Calculated properties

crystal & case & method & remark & ²H NMR quadrupolar coupling parameter C_Q [MHz] & EFG asymmetry parameter η \\
\hline
InGaZnO4 (amorphous, quench rate = 270 K/ps) & H atom (of a hydroxyl; nearest O at 1.027 and 1.53 Å; its O has Zn at 2.09 Å (which has 4 O), In at 2.18 Å (5 O), In at 2.23 Å (5 O)) at interstitial H (charge +1; as a hydroxyl; nearest metals In at 2.4 Å, In at 2.6 Å, Zn at 2.8 Å, Zn at 2.8 Å and Ga at 2.8 Å) & HSE06 on r2SCAN geometries & such values missed their lab check, which had only other elements; a learned potential made the glass & 0.141 & 0.09 \\